Compound & Space group & System & Theory & Remark & Hole effective mass (harmonic mean over directions) [mₑ] \\
\hline
CO$_2$ (carbon dioxide) & #60 & at a pressure of 3 GPa & HSE06+D3 & doubtful & 2.424 \\